Calculated properties

With PET-MAD-S 1.6 (machine-learned potential), we obtain for FrK2F3 in P-3m1 a GH of 13.17 GPa, a modulus of elasticity (Hill average) of 34.49 GPa, a second-order elastic constant C11 of 48.05 GPa, a second-order elastic constant C12 of 19.27 GPa, a second-order elastic constant C13 of 24.19 GPa and a second-order elastic constant C33 of 40.28 GPa.
Calculations on BeAg2SnTe4 in I-4 with PET-OMat-S (machine-learned potential) yield a GH of 16.60 GPa, a modulus of elasticity (Hill average) of 43.91 GPa, a second-order elastic constant C11 of 56.79 GPa, a second-order elastic constant C12 of 34.52 GPa, a second-order elastic constant C13 of 34.01 GPa and a second-order elastic constant C33 of 52.17 GPa.
With PET-MAD-S 1.6+D3(BJ) (machine-learned potential), we obtain for La2H4BrCl in P2/m a GH of 20.53 GPa, a modulus of elasticity (Hill average) of 50.82 GPa, a highest Γ-point phonon frequency of the simulation cell of 1175 cm-1, a ΔE_mix vs. R-3m LaH2Br and R-3m LaH2Cl of 0.241 meV atom⁻¹ and a VRH Poisson's ratio of 0.238.
With HSE06 hybrid DFT, we obtain for LiFeHf2O6 in R3 a GH of 70.51 GPa, a modulus of elasticity (Hill average) of 182.5 GPa, a second-order elastic constant C11 of 278.5 GPa, a second-order elastic constant C12 of 123.8 GPa, a second-order elastic constant C13 of 75.95 GPa and a second-order elastic constant C33 of 234.5 GPa.
Calculations on Hf4TiC2N3 in Immm with SevenNet-l3i5 (machine-learned potential) yield a GH of 143.7 GPa, a modulus of elasticity (Hill average) of 361.9 GPa, a VRH Poisson's ratio of 0.259, a polycrystalline longitudinal sound velocity of 6.125 km s⁻¹, a polycrystalline transverse sound velocity of 3.491 km s⁻¹ and a Debye temperature derived from elastic moduli of 509.4 K.
Calculations on LaGaSbBi in C2221 with PET-OMat-S (machine-learned potential) yield a GH of 31.68 GPa, a modulus of elasticity (Hill average) of 78.29 GPa, a VRH Poisson's ratio of 0.236, a polycrystalline longitudinal sound velocity of 3.467 km s⁻¹, a polycrystalline transverse sound velocity of 2.039 km s⁻¹ and a Debye temperature derived from elastic moduli of 218.0 K.
Calculations on ordered In0.625Ga0.375Se0.625S0.375 in P3m1 with rVV10 yield a GH of 14.68 GPa, a modulus of elasticity (Hill average) of 37.79 GPa, a second-order elastic constant C11 of 68.42 GPa, a second-order elastic constant C12 of 21.22 GPa and a second-order elastic constant C13 of 14.11 GPa.
With PET-MAD-S 1.6 (machine-learned potential), we obtain for LiLuTe2 in P-3m1 a GH of 25.84 GPa, a modulus of elasticity (Hill average) of 62.12 GPa, a second-order elastic constant C11 of 82.07 GPa, a second-order elastic constant C12 of 16.66 GPa, a second-order elastic constant C13 of 14.36 GPa and a second-order elastic constant C33 of 61.17 GPa.
Calculations on MnNiSn in F-43m with SevenNet-0 (machine-learned potential) yield a GH of 21.15 GPa, a modulus of elasticity (Hill average) of 58.52 GPa, a second-order elastic constant C11 of 113.2 GPa, a second-order elastic constant C12 of 69.09 GPa, a second-order elastic constant C44 of 20.57 GPa and a VRH Poisson's ratio of 0.384.
With MACE-MPA-0 (machine-learned potential), we obtain for La8Pd2Se2S3O in C2/m a GH of 27.68 GPa, a modulus of elasticity (Hill average) of 72.94 GPa, a highest Γ-point phonon frequency of the simulation cell of 220.1 cm-1, a ΔE_mix vs. P2/m La4PdSeS2 and P2/m La4PdSeO2 of 22.59 meV atom⁻¹, a VRH Poisson's ratio of 0.318 and a polycrystalline longitudinal sound velocity of 4.018 km s⁻¹.
Calculations on ordered Sn0.5GeSi0.5Pb in Cm with SevenNet-l3i5 (machine-learned potential) (remark: doubtful: it relaxed to a cell whose proportions differ from the given one's by over 8%) yield a GH of 10.71 GPa, a modulus of elasticity (Hill average) of 29.91 GPa, a highest Γ-point phonon frequency of the simulation cell of 341.3 cm-1, a ΔE_mix vs. Cm SnGe4Si and Cm SnPb4Si of 34.03 meV atom⁻¹, a VRH Poisson's ratio of 0.396 and a polycrystalline longitudinal sound velocity of 3.136 km s⁻¹.
Calculations on Cs2InCl5 in I4mm with DFT (PBEsol) yield a GH of 4.39 GPa, a modulus of elasticity (Hill average) of 11.56 GPa, a second-order elastic constant C11 of 15.11 GPa, a second-order elastic constant C12 of 7.24 GPa, a second-order elastic constant C13 of 8.76 GPa and a second-order elastic constant C33 of 15.45 GPa.
Calculations on Zn6Se4TeS in C222 with Stillinger-Weber (force field) yield a GH of 31.09 GPa, a modulus of elasticity (Hill average) of 81.39 GPa, a highest Γ-point phonon frequency of the simulation cell of 415.1 cm-1, a ΔE_mix vs. I-4m2 Zn3Se2Te and I-4m2 Zn3Se2S of 5.149 meV atom⁻¹, a VRH Poisson's ratio of 0.309 and a polycrystalline longitudinal sound velocity of 4.671 km s⁻¹.
With PET-MAD-S 1.6 (machine-learned potential), we obtain for HfPtPd2 in P4/mmm a GH of 77.49 GPa, a modulus of elasticity (Hill average) of 202.2 GPa, a second-order elastic constant C11 of 260.8 GPa, a second-order elastic constant C12 of 141.4 GPa, a second-order elastic constant C13 of 125.5 GPa and a second-order elastic constant C33 of 250.2 GPa.
Calculations on MgSc3Ir2 in P4/mmm with PET-MAD-S 1.6 (machine-learned potential) yield a GH of 31.83 GPa, a modulus of elasticity (Hill average) of 83.32 GPa, a second-order elastic constant C11 of 135.4 GPa, a second-order elastic constant C12 of 56.19 GPa, a second-order elastic constant C13 of 65.93 GPa and a second-order elastic constant C33 of 66.02 GPa.
Calculations on NaLi3NpO5 in Cm with MACE-MPA-0 (machine-learned potential) yield a GH of 28.78 GPa, a modulus of elasticity (Hill average) of 74.86 GPa, a highest Γ-point phonon frequency of the simulation cell of 659.4 cm-1, a ΔE_mix vs. I4/m Na4NpO5 and I4/m Li4NpO5 of 24.08 meV atom⁻¹, a VRH Poisson's ratio of 0.301 and a polycrystalline longitudinal sound velocity of 4.365 km s⁻¹.
With PET-OMat-S (machine-learned potential), we obtain for ordered LaPdSi1.5Ge0.5 in Amm2 a GH of 46.98 GPa, a modulus of elasticity (Hill average) of 121.4 GPa, a highest Γ-point phonon frequency of the simulation cell of 316.6 cm-1, a ΔE_mix vs. Cmcm LaPdGe2 and Cmcm LaPdSi2 of -10.32 meV atom⁻¹, a VRH Poisson's ratio of 0.292 and a polycrystalline longitudinal sound velocity of 4.899 km s⁻¹.
Calculations on ordered Hf2NiAs0.5P0.5 in P-1 with MACE-MPA-0 (machine-learned potential) yield a GH of 72.90 GPa, a modulus of elasticity (Hill average) of 188.3 GPa, a highest Γ-point phonon frequency of the simulation cell of 303.8 cm-1, a ΔE_mix vs. P21/m Hf2NiP and P21/m Hf2NiAs of 2.078 meV atom⁻¹, a VRH Poisson's ratio of 0.291 and a polycrystalline longitudinal sound velocity of 4.601 km s⁻¹.
Calculations on ordered Sc2Te0.5Se0.5 in Cmcm with PET-OMat-S (machine-learned potential) yield a GH of 38.78 GPa, a modulus of elasticity (Hill average) of 98.66 GPa, a highest Γ-point phonon frequency of the simulation cell of 291.9 cm-1, a ΔE_mix vs. I4/mmm Sc2Te and I4/mmm Sc2Se of 24.34 meV atom⁻¹, a VRH Poisson's ratio of 0.272 and a polycrystalline longitudinal sound velocity of 4.974 km s⁻¹.
With SevenNet-0 (machine-learned potential), we obtain for KLiNb2O6 in R3 a GH of 20.76 GPa, a modulus of elasticity (Hill average) of 53.60 GPa, a highest Γ-point phonon frequency of the simulation cell of 745.8 cm-1, a VRH Poisson's ratio of 0.291, a polycrystalline longitudinal sound velocity of 4.513 km s⁻¹ and a polycrystalline transverse sound velocity of 2.449 km s⁻¹.
With MACE-MPA-0 (machine-learned potential), we obtain for VIn3Ga in R-3m a GH of 33.19 GPa, a modulus of elasticity (Hill average) of 83.74 GPa, a highest Γ-point phonon frequency of the simulation cell of 257.8 cm-1, a ΔE_mix vs. Im-3m VGa4 and Im-3m VIn4 of 13.76 meV atom⁻¹, a VRH Poisson's ratio of 0.262 and a polycrystalline longitudinal sound velocity of 3.951 km s⁻¹.
Calculations on MoPt4 in I4/m with MEAM (force field) yield a GH of 66.59 GPa, a modulus of elasticity (Hill average) of 184.6 GPa, a second-order elastic constant C11 of 362.6 GPa, a second-order elastic constant C12 of 233.8 GPa, a second-order elastic constant C13 of 230.4 GPa and a second-order elastic constant C33 of 327.1 GPa.
Calculations on Rb2MnF5 in P4/mmm with CHGNet 0.3.0 (machine-learned potential) (remark: not the ground state) yield a GH of 9.07 GPa, a modulus of elasticity (Hill average) of 24.11 GPa, a second-order elastic constant C11 of 37.73 GPa, a second-order elastic constant C12 of 12.17 GPa, a second-order elastic constant C13 of 13.73 GPa and a second-order elastic constant C33 of 62.29 GPa.
Calculations on MnAgZn in P4/nmm with PET-OMat-S (machine-learned potential) yield a GH of 42.55 GPa, a modulus of elasticity (Hill average) of 112.4 GPa, a second-order elastic constant C11 of 161.6 GPa, a second-order elastic constant C12 of 78.43 GPa, a second-order elastic constant C13 of 89.26 GPa and a second-order elastic constant C33 of 114.6 GPa.
With PET-OMat-S (machine-learned potential), we obtain for IrRh6Co7 in P3m1 a GH of 107.1 GPa, a modulus of elasticity (Hill average) of 271.2 GPa, a second-order elastic constant C11 of 361.8 GPa, a second-order elastic constant C12 of 119.0 GPa, a second-order elastic constant C13 of 104.3 GPa and a second-order elastic constant C33 of 360.8 GPa.
With EAM (force field), we obtain for CuPt7Au in Imm2 a GH of 61.81 GPa, a modulus of elasticity (Hill average) of 171.8 GPa, a highest Γ-point phonon frequency of the simulation cell of 186.2 cm-1, a ΔE_mix vs. Immm Pt8Au and Immm Cu8Au of -66.17 meV atom⁻¹, a VRH Poisson's ratio of 0.390 and a polycrystalline longitudinal sound velocity of 4.112 km s⁻¹.
Calculations on Ta8Au in I4/mmm with EAM (force field) yield a GH of 60.97 GPa, a modulus of elasticity (Hill average) of 164.1 GPa, a second-order elastic constant C11 of 236.1 GPa, a second-order elastic constant C12 of 150.1 GPa, a second-order elastic constant C13 of 146.9 GPa and a second-order elastic constant C33 of 233.6 GPa.
With SOGGA11, we obtain for chalcopyrite ZnGeAs2 a GH of 30.89 GPa, a modulus of elasticity (Hill average) of 80.80 GPa, a second-order elastic constant C11 of 97.44 GPa, a second-order elastic constant C12 of 55.85 GPa, a second-order elastic constant C13 of 56.82 GPa and a second-order elastic constant C33 of 96.33 GPa.
Calculations on Nb3WPt2Al6 in R3m with MACE-MPA-0 (machine-learned potential) yield a GH of 79.62 GPa, a modulus of elasticity (Hill average) of 207.3 GPa, a highest Γ-point phonon frequency of the simulation cell of 391.6 cm-1, a ΔE_mix vs. R-3m W2PtAl3 and R-3m Nb2PtAl3 of 3.161 meV atom⁻¹, a VRH Poisson's ratio of 0.302 and a polycrystalline longitudinal sound velocity of 5.534 km s⁻¹.
Calculations on Sr2BiSbO6 in R3 with r2SCAN meta-GGA yield a GH of 40.70 GPa, a modulus of elasticity (Hill average) of 108.1 GPa, a second-order elastic constant C11 of 184.5 GPa, a second-order elastic constant C12 of 120.8 GPa, a second-order elastic constant C13 of 62.80 GPa and a second-order elastic constant C33 of 126.0 GPa.
Calculations on Mg3MnO4 in I4/mmm with SevenNet-0 (machine-learned potential) (remark: not the ground state) yield a GH of 72.62 GPa, a modulus of elasticity (Hill average) of 184.9 GPa, a second-order elastic constant C11 of 214.4 GPa, a second-order elastic constant C12 of 96.98 GPa, a second-order elastic constant C13 of 95.78 GPa and a second-order elastic constant C33 of 217.5 GPa.
Calculations on As4SO3 in P1 with rVV10 yield a GH of 11.35 GPa, a modulus of elasticity (Hill average) of 29.74 GPa, a highest Γ-point phonon frequency of the simulation cell of 546.6 cm-1 and a VRH Poisson's ratio of 0.310.